First-principles data

| compound | functional | result |
|---|---|---|
| BeO (11-20) [P6_3mc] on SrCaSi (001) [Pnma] | r2SCAN+rVV10 | work of separation 0.506 J/m²; shortest distance across 2.28 Å; interface dipole 0.503 eV |
| Ga4GeO8 (20-1) [C2/m] on Ba3P4 (010) [Fdd2] | r2SCAN+rVV10 | work of separation 1.13 J/m²; shortest distance across 2.41 Å; interface dipole 2.70 eV |
| CaSnF6 (01-12) [R-3] on Ta3N5 (001) [Cmcm] | r2SCAN+rVV10 | work of separation 1.06 J/m²; shortest distance across 2.03 Å; interface dipole -0.150 eV |
| VB (010) [Cmcm] on AuSn4 (010) [Ccce] | r2SCAN+rVV10 | work of separation 3.47 J/m²; shortest distance across 2.72 Å; contact potential -0.111 eV |